- SiO2 on Si0.5Ge0.5(001) strained to Si, Si atom (bonded to 3 O at 1.64 to 1.66 Å and 1 Si at 2.51 Å; 1.3 Å from the defect's centre; 3.7 Å into the amorphous SiO2 from the interface) at an O vacancy (charge 0; 4.5 Å into the amorphous SiO2 from the interface) in a stack: r2SCAN ΔSCF on HSE06 geometries (remark: atoms' shifts narrowly missed their lab check; one small model of the interface; the alloy is an ordered stand-in; a final state kept from drawing electrons into an empty level; the frozen core made Si's shifts 12% too large in test molecules) core-level Si 2p binding-energy shift (relative to the same atom without the defect) -0.59 eV
- orthorhombic Hf0.5Zr0.5O2(100) on amorphous SiO2, Si atom (bonded to 3 O at 1.63 to 1.70 Å and 1 Si at 2.40 Å; 1.3 Å from the defect's centre; 0.7 Å into the amorphous SiO2 from the interface) at an O vacancy (charge 0; 1.9 Å into the amorphous SiO2 from the interface) in a stack: HSE06 ΔSCF (remark: atoms' shifts narrowly missed their lab check; one small model of the interface; the alloy is an ordered stand-in; the frozen core made Si's shifts 12% too large in test molecules) core-level Si 2p binding-energy shift (relative to the mean line inside the amorphous SiO2 without the defect) -0.56 eV
- Si3N4/Al0.25Ga0.75N (polar faces), Si atom (bonded to 4 N at 1.68 to 1.89 Å; 3.3 Å from the defect's centre; 5.0 Å into the amorphous Si3N4 from the interface at the N face (000-1) of Al0.25Ga0.75N) at an N vacancy (charge +3; 3.7 Å into the amorphous Si3N4 from the interface at the N face (000-1) of Al0.25Ga0.75N) in a stack: HSE06 ΔSCF (remark: atoms' shifts narrowly missed their lab check; one small model of the interface; includes a wider rearrangement of the stack; atoms move off their sites; a bond of the stack has broken; the frozen core made Si's shifts 12% too large in test molecules) core-level Si 2p binding-energy shift (relative to the mean line inside the amorphous Si3N4 without the defect) 1.79 eV
- monoclinic HfO2(001) slab supported on non-crystalline SiO2, Si atom (bonded to 1 F at 1.57 Å and 3 O at 1.61 to 1.67 Å; bonded to the added F; 1.4 Å into the amorphous SiO2 from the interface) at an O vacancy with added 2 F (charge 0; 0.1 Å into the amorphous SiO2 from the interface) in a stack: PBEsol ΔSCF on HSE06 geometries (remark: atoms' shifts narrowly missed their lab check; one small model of the interface; atoms move off their sites; the frozen core made Si's shifts 12% too large in test molecules) core-level Si 2p binding-energy shift (relative to the mean line inside the amorphous SiO2 without the defect) 0.25 eV, initial-state part of the Si 2p shift (relative to the mean line inside the amorphous SiO2 without the defect) 0.51 eV, final-state (screening) part of the Si 2p shift (relative to the mean line inside the amorphous SiO2 without the defect) -0.26 eV
- a-SiO2/a-InGaZnO4 stack (model 2), Si atom (bonded to 3 O at 1.59 to 1.64 Å and 1 F at 1.62 Å; bonded to the added F; 0.5 Å into the amorphous SiO2 from the interface) at an O vacancy with added H and F (charge +2; 0.9 Å into the amorphous InGaZnO4 from the interface) in a stack: PBEsol ΔSCF on HSE06 geometries (remark: atoms' shifts narrowly missed their lab check; one small model of the interface; the frozen core made Si's shifts 12% too large in test molecules) core-level Si 2p binding-energy shift (relative to the mean line inside the amorphous SiO2 without the defect) 1.27 eV, initial-state part of the Si 2p shift (relative to the mean line inside the amorphous SiO2 without the defect) 1.50 eV, final-state (screening) part of the Si 2p shift (relative to the mean line inside the amorphous SiO2 without the defect) -0.23 eV
- Si4O5N2 on (001) silicon, Si atom (bonded to 1 H at 1.51 Å, 1 O at 1.66 Å and 2 Si at 2.32 to 2.35 Å; bonded to the added H; 1.1 Å into the Si from the interface) at a regular Si-Si bond with added 2 H (charge +2; 0.6 Å into the Si from the interface) in a stack: PBEsol ΔSCF on HSE06 geometries (remark: atoms' shifts narrowly missed their lab check; one small model of the interface; the frozen core made Si's shifts 12% too large in test molecules) core-level Si 2p binding-energy shift (relative to the mean line inside the Si without the defect) 1.71 eV, initial-state part of the Si 2p shift (relative to the mean line inside the Si without the defect) 1.34 eV, final-state (screening) part of the Si 2p shift (relative to the mean line inside the Si without the defect) 0.37 eV
- SiO2 on a 4H-SiC(1-100) substrate, Si atom (bonded to 3 O at 1.66 to 1.71 Å and 1 Si at 2.48 Å; 1.3 Å from the defect's centre; 5.4 Å into the amorphous SiO2 from the interface) at an O vacancy (charge 0; 5.4 Å into the amorphous SiO2 from the interface) in a stack: PBEsol ΔSCF on HSE06 geometries (remark: atoms' shifts narrowly missed their lab check; one small model of the interface; the frozen core made Si's shifts 12% too large in test molecules) core-level Si 2p binding-energy shift (relative to the same atom without the defect) -0.70 eV, initial-state part of the Si 2p shift (relative to the same atom without the defect) -0.19 eV, final-state (screening) part of the Si 2p shift (relative to the same atom without the defect) -0.51 eV
- SiO2 on the (110) surface of Si0.75Ge0.25 constrained in plane to the silicon lattice, Si atom (bonded to 4 O at 1.57 to 1.74 Å; 2.3 Å from the defect's centre; 2.3 Å into the amorphous SiO2 from the interface) at interstitial H (charge +1; 1.2 Å into the amorphous SiO2 from the interface) in a stack: PBEsol ΔSCF on HSE06 geometries (remark: atoms' shifts narrowly missed their lab check; one small model of the interface; the frozen core made Si's shifts 12% too large in test molecules; includes this model's interface dipole) core-level Si 2p binding-energy shift (relative to the mean line inside the Si0.75Ge0.25 without the defect) 4.39 eV, initial-state part of the Si 2p shift (relative to the mean line inside the Si0.75Ge0.25 without the defect) 2.40 eV, final-state (screening) part of the Si 2p shift (relative to the mean line inside the Si0.75Ge0.25 without the defect) 1.99 eV
- HfO2/SiO2 on strained Si0.75Ge0.25(001) lattice-matched in plane to Si, Si atom (bonded to 3 Si at 2.36 to 2.39 Å and 1 Ge at 2.48 Å; 3.7 Å from the defect's centre; 7.4 Å into the Si0.75Ge0.25 from the Si0.75Ge0.25/SiO2 interface at the channel's upper face) at a Si vacancy (charge -1; spin moment 1 μB; 7.3 Å into the Si0.75Ge0.25 from the Si0.75Ge0.25/SiO2 interface at the channel's upper face) in a stack: PBEsol ΔSCF on HSE06 geometries (remark: atoms' shifts narrowly missed their lab check; one small model of the interface; the alloy is an ordered stand-in; the mean of any spin-split line; the frozen core made Si's shifts 12% too large in test molecules) core-level Si 2p binding-energy shift (relative to the mean line inside the Si0.75Ge0.25 without the defect) -0.34 eV
- argutite (GeO2), As_Ge–Si_Ge complex, charge +1, atom: Si with 6 O at 1.79 to 1.93 Å, part of the defect: HSE06 ΔSCF on r2SCAN geometries (remark: such values missed their lab check; the frozen core may make Si's shifts 10 to 20% too large) core-level Si 2p binding-energy shift (relative to Si on Ge's site at charge 0) 0.33 eV
- amorphous ZrO2 film on amorphous SiO2, Si atom (bonded to 3 O at 1.63 to 1.68 Å and 1 Si at 2.58 Å; 1.4 Å from the defect's centre; 2.0 Å into the amorphous SiO2 from the interface) at an O vacancy (charge 0; 3.1 Å into the amorphous SiO2 from the interface) in a stack: r2SCAN ΔSCF on HSE06 geometries (remark: atoms' shifts narrowly missed their lab check; one small model of the interface; the frozen core made Si's shifts 12% too large in test molecules) core-level Si 2p binding-energy shift (relative to the mean line inside the amorphous SiO2 without the defect) -0.50 eV
- SiO2 on the polar faces of GaN, Si atom (bonded to 4 O at 1.58 to 1.69 Å; 2.3 Å from the defect's centre; 2.4 Å into the amorphous SiO2 from the interface at the N face (000-1) of GaN) at interstitial H (charge +1; 3.4 Å into the amorphous SiO2 from the interface at the N face (000-1) of GaN) in a stack: r2SCAN ΔSCF on HSE06 geometries (remark: atoms' shifts narrowly missed their lab check; one small model of the interface; the frozen core made Si's shifts 12% too large in test molecules) core-level Si 2p binding-energy shift (relative to the same atom without the defect) 1.66 eV
- monoclinic HfO2, Si_Hf–Sr_Hf complex, charge -2, atom: Si with 4 O at 1.62 to 1.71 Å, part of the defect: PBEsol ΔSCF on r2SCAN geometries (remark: such values missed their lab check; the frozen core may make Si's shifts 10 to 20% too large) core-level Si 2p binding-energy shift (relative to Si on Hf's site at charge 0) -0.64 eV
- SiO2 on Si(110), Si atom (bonded to 2 O at 1.62 Å and 2 Si at 2.32 to 2.35 Å; bonded to the added O; 1.0 Å into the Si from the interface) at interstitial O (charge 0; 0.3 Å into the Si from the interface) in a stack: r2SCAN ΔSCF on HSE06 geometries (remark: atoms' shifts narrowly missed their lab check; one small model of the interface; the frozen core made Si's shifts 12% too large in test molecules) core-level Si 2p binding-energy shift (relative to the mean line inside the Si without the defect) 1.41 eV
- coherently strained Si0.5Ge0.5 on (001) silicon, Si atom (bonded to 2 Si at 2.35 to 2.41 Å and 1 Ge at 2.40 Å; 2.1 Å from the defect's centre; 6.2 Å into the Si0.5Ge0.5 from the interface) at a Ge vacancy (charge -1; spin moment 1 μB; 4.9 Å into the Si0.5Ge0.5 from the interface) in a stack: HSE06 ΔSCF (remark: atoms' shifts narrowly missed their lab check; one small model of the interface; the mean of any spin-split line; includes a move of the unpaired electrons, which photoemission may not show; the frozen core made Si's shifts 12% too large in test molecules) core-level Si 2p binding-energy shift (relative to the mean line inside the Si0.5Ge0.5 without the defect) -0.78 eV
- HfO2/nitrided SiO2 bilayer on a (001)-oriented silicon substrate, Si atom (bonded to 1 F at 1.59 Å, 1 O at 1.64 Å and 2 Si at 2.34 Å; bonded to the added F; 0.5 Å into the Si from the Si/SiO2 interface at the channel's upper face) at a Si dangling bond (backed by two Si and one O) with added F (charge 0; 0.2 Å into the amorphous SiO2 from the Si/SiO2 interface at the channel's upper face) in a stack: PBEsol ΔSCF on HSE06 geometries (remark: atoms' shifts narrowly missed their lab check; one small model of the interface; the frozen core made Si's shifts 12% too large in test molecules) core-level Si 2p binding-energy shift (relative to the same atom without the defect) 0.79 eV, initial-state part of the Si 2p shift (relative to the same atom without the defect) 0.64 eV, final-state (screening) part of the Si 2p shift (relative to the same atom without the defect) 0.15 eV